bare Pd(111), C atom (in C5O5W; bonded to O and W, and to Pd of the surface; one of 3 alike) of reacted W(CO)6 (split into C5O5W (on Pd) and CO (on Pd)), coverage 0.95 per nm² / r2SCAN on r2SCAN+rVV10 geometries (remark: other products may be lower) / C Bader charge (ground state): 0.78 e / net Bader charge of the core-ionized carbon atom, core-hole charge included: 0.15 e / core-hole-induced increase in the adsorbate's Bader electron count (overestimates CT): 0.98 / highest minus lowest initial-state C 1s core-level shift (CLS) among like atoms: 0.22 eV
the gas-phase protolysis Ga(C2H5)3 + HBr → Ga(C2H5)2Br + C2H6 / ωB97M-V//ωB97X-D3(BJ) / ΔH_rxn at 298 K: -169.4 kJ/mol / reaction free energy ΔG at 100 °C and 1 bar: -170.4 kJ/mol / reaction free energy ΔG at 200 °C and 1 bar: -170.9 kJ/mol / reaction free energy ΔG at 300 °C and 1 bar: -171.3 kJ/mol / reaction free energy ΔG at 400 °C and 1 bar: -171.5 kJ/mol
α-cristobalite SiO2(101) with 4.9 single silanols per nm², etch step (*O)3SiF + HF(g) + NH3(g) → (*O)2SiF2 + *OH + NH3(g) (HF breaking the Si-O back bond, with NH3 as the proton's relay), 1.63 nm² cell / HSE06-D3(BJ)//r2SCAN+rVV10 (remark: not checked against measurements; a proton is already shared or passed in the adsorbed state) / coadsorption energy of the two molecules before reaction (negative = bound): -1.59 eV
IrCl(CO)3 adsorbed on CO-precovered Ir(111) with 5.8 CO per nm², slab area 1.03 × 10⁻¹⁴ cm² per cell / rev-vdW-DF2 (remark: the layer rearranges into a higher form than its reference, and a lower one may exist) / shortest iridium-iridium bond from adsorbate to surface: 2.75 Å / smallest bond length between C of the adsorbate and Ir of the surface: 2.02 Å / smallest bond length between Cl of the adsorbate and Ir of the surface: 2.45 Å / d_max(Ir-C) within the adsorbate: 2.03 Å / d_max(C-O) within the adsorbate: 1.19 Å / adsorbate Ir–Cl bond length: 2.51 Å
the reaction Al(CH3CH(CH2)CH3)2* + Ni(tmeda)Cl2* → Al(CH3CH(CH2)CH3)2Cl* + Ni(tmeda)Cl* on Al/Ni-terminated NiAl(110), tmeda: tetramethylethylenediamine / RPBE//rev-vdW-DF2 (remark: this method puts whole depositions too far uphill) / surface reaction energy ΔE, each adsorbate in its own cell: -0.74 eV
the gas-phase dissociative electron attachment e⁻ + Ga(SiMe3)Cl2 → Ga(SiMe3)Cl⁻ + Cl / CCSD(T)//ωB97X-D3(BJ) (remark: not checked against measurements) / minimum energy thermochemically required for the reaction at 0 K: 2.53 eV
amorphous Ga-Zn oxide (Ga:Zn = 1:2), O atom (neighbours Ga at 1.85 Å (which has 4 O), Zn at 1.93 Å (4 O), Zn at 1.94 Å (4 O)), defect-free, quenched sample 7, 1 eV broadening, energy scale calibrated to ZnO's measured peak / r2SCAN with a full core hole (remark: such values missed their lab check; a learned potential made the glass) / E_onset (O K-edge, σ = 0.25 Mb): 532.14 eV / O K-edge XAS centroid (528–548 eV): 538.44 eV / energy of the 1st of 2 peaks in the oxygen K-edge X-ray absorption spectrum: 535.0 eV / O K-edge NEXAFS peak energy (2nd peak out of 2): 542.3 eV
polar Pca2₁ phase of HfO2 with 12.5 cat.% Gd and compensating vacancies on 3.12% of O sites, (111) film, biaxial strain ε = +2%, one Hf28Gd4O62 quasirandom cell, lowest-lying unconstrained +P to −P path found, 32 f.u. / HSE06 on r2SCAN+rVV10 geometries (remark: not checked against measurements) / ferroelectric switching barrier: 35.2 meV per formula unit
clean GaSb(110), reaction Mg (adatom) + Ga (top layer) → Mg (top layer) + Ga (adatom) (incorporation of an adatom), 1.58 nm² cell / r2SCAN+rVV10 / average Mg–host bond length for Mg in the top layer: 2.79 Å
indium zinc oxide (amorphous, 1 In per 3 Zn), O atom (bonded to 3 In and 1 Zn; 2.72 Å from the defect) at an O vacancy holding one H (charge -1; as H on metal; the missing O was bonded to 1 In and 3 Zn; nearest metals Zn at 1.3 Å, In at 2.0 Å, Zn at 2.1 Å, Zn at 2.3 Å and Zn at 3.1 Å) / r2SCAN meta-GGA (remark: not checked against measurements; a learned potential made the glass; it may ionize in a larger cell; metals trap two of the electrons, and in HSE06 such forms are almost never as stable as charge +1; without the cell's charged background, about 0.2 eV higher per unit of positive charge; with the core hole its sign may differ) / initial-state O 1s core-level shift (CLS) from the mean O binding energy in the defect-free film: -0.08 eV / O 1s binding energy shift in the initial-state approximation, relative to the same atom without the defect: -0.09 eV
bare a-InGaZnO4, recoil ejection of Zn from the surface, Zn atom 1.55 Å below the topmost atom, with 3 Zn-O bonds to the surface, 11.84 eV recoil along the outward surface normal, 1.16 nm² cell, 0 K, single trajectory / r2SCAN molecular dynamics (remark: a learned potential made the glass) / attractive force drawing Zn back to the surface after 83.82 fs: 1.20 eV/Å / attractive force drawing Zn back to the surface after 104.82 fs: 0.71 eV/Å / attractive force drawing Zn back to the surface after 128.82 fs: 0.32 eV/Å
the aqueous cleavage of the Si-C bond of Si(OH)2F-CH3 (a cluster model of a low-k organosilicate) by HF with H3O⁺, 3 further explicit waters, etchant at 1 mol/L, its parts already together, associative path / r2SCAN-D4/SMD//B3LYP-D4 (remark: this method missed its lab check; the change with temperature is unreliable) / log10(k_Eyring/s⁻¹) per bond at 80 °C with 1 mol/L pre-associated etchant: -8.9
amorphous In-Ga-Zn oxide (In:Ga:Zn = 10:1:1), H on metal at an O vacancy holding two H (charge +2) / LAK on r2SCAN geometries (remark: such values missed their lab check, which had only other elements; a learned potential made the glass; some sites include a lasting rearrangement of the glass) / mean magnitude of the ²H quadrupolar coupling constant C_Q over 7 sites: 0.056 MHz / lowest absolute value of C_Q(²H) across 7 sites: 0.022 MHz / largest absolute ²H quadrupole coupling constant C_Q among 7 sites: 0.077 MHz / ²H NQCC (C_Q) magnitude scatter (1σ, N = 7 sites): 0.021 MHz
product adduct in the gas-phase ligand-exchange reaction of Ti(CH3)2Cl2 with Al(CH3)3 to give Ti(CH3)3Cl and Al(CH3)2Cl, singlet spin state / r2SCAN-D4//ωB97X-D3(BJ) (remark: not checked against measurements) / enthalpy at 298 K with respect to the infinitely separated reactants: -47.6 kJ/mol
TiN [Fm-3m], cleavage through a sheet of B on N sites in the (100) plane, 2.79 B per nm² or 1 per 4 primitive cells of the plane, neutral cell, cut between atomic planes 2.12 Å apart, with Ti and N outermost on both sides / RPBE on rescaled r2SCAN geometries (remark: not checked against measurements) / relaxed ΔW_sep per B atom (bulk-to-surface E_seg, negative if embrittling): 0.12 eV / relative change in relaxed work of separation with respect to the pure crystal: 2.5 % / relaxed W_sep (total for the two surfaces): 2.10 J/m²
Al(CH3)3_ad → Al(CH3)2_ad + CH3_ad on I-precovered Al3Ta(110) (Al-term., 5.7 I_ad/nm²), slab area 1.4 × 10⁻¹⁴ cm² per cell / harmonic transition-state theory on rev-vdW-DF2 (remark: this method missed its lab check on clean surfaces' barriers; any barrier to entering the layer is left out; only an estimate, as no saddle converged) / log10 γ (reaction probability per gas-phase collision with the surface, no blocking by the layer, 300 °C): -3.7
rock-salt MgO, Na-Na pair (Na(Mg)–Na(Mg)), most stable geometry for each charge state / HSEsol (remark: the pair may not be bound; not checked against measurements) / (−/2−) thermodynamic transition level above the valence band edge: 0.94 eV / pressure dependence of the (-1/-2) level above EV, d(ET − EV)/dP: 8 meV/GPa / d(EC − ET)/dp, -1/-2 level: 55 meV/GPa
surface reaction CCHN_ads → CHC_ads + N_ads on CoSi2(110), Co/Si termination / RPBE//rev-vdW-DF2 (remark: not checked against measurements) / surface reaction energy ΔE, each adsorbate in its own cell: 0.68 eV
dissociative electron capture by gaseous Cr(C6H6)(CO)3 to form the Cr(C6H6)(CO)2⁻ anion and neutral CO / ωB97M-V//ωB97X-D3(BJ) (remark: not checked against measurements; the double hybrid and the other functionals disagree) / minimum energy thermochemically required for the reaction at 0 K: 0.99 eV
interstitial O atom near the interface of an Al2O3 layer on Si(001), 0.5 Å into the amorphous Al2O3 from interface 2, the lower (001) face of Si against Al2O3, bonded to 2 Si at charge 0, bonded to 3 Al at charge -2, Fermi level at the VBM of Si, against O2 molecules / HSE06 hybrid DFT (remark: one site in one model; not converged with the cell's size; not checked against measurements) / defect formation energy in charge state 0: -2.16 eV
ligand-exchange pathway from B(CH2CH3)2(CH3) + Zn(C2H5)2 to B(CH2CH3)3 + Zn(C2H5)(CH3) in the gas phase / PW6B95-D3(BJ)//ωB97X-D3(BJ) (remark: not checked against measurements) / enthalpy of the singlet transition state for step 1 of 2 relative to the separated reactants at 298 K: 12.1 kJ/mol
4H-SiC, Rh substitutional on C, 4H polytype, C k site, charge state -1, Rh relaxed off-site, free-carrier scattering neglected, directionally averaged / r2SCAN + T-matrix and Boltzmann transport (remark: this method missed its lab check on dopants that give free carriers; the defect's scattering is probably a little low) / κL at 300 K with 1 × 10¹⁷ defects/cm³: 423 W/m·K / lattice component of the thermal conductivity at 300 K with 1 × 10¹⁸ defects per cm³: 391 W/m·K / κ_lat(300 K) at a defect concentration of 1×10¹⁹ cm⁻³: 292 W/m·K / lattice thermal conductivity (LTC) with 1 × 10^20 defects/cm^3 at T = 300 K: 143 W/m·K
cyclo[CH2CH2CH2CHCH] ring on Al-terminated D0₂₃-structured ZrAl3(110) / rev-vdW-DF2 (remark: this method missed its lab check on binding energies) / adsorption free energy in the harmonic approximation at 200 °C and 10 Pa: 0.34 eV / adsorption free energy in the harmonic approximation at 300 °C and 10 Pa: 0.61 eV / adsorption free energy in the harmonic approximation at 400 °C and 10 Pa: 0.87 eV
gaseous SiPh, name: phenylsilicon / binary-encounter-Bethe (BEB) theory on G0W0 levels//ωB97X-D3(BJ) (remark: this method missed its lab check) / peak electron-impact TICS: 18.1 Å²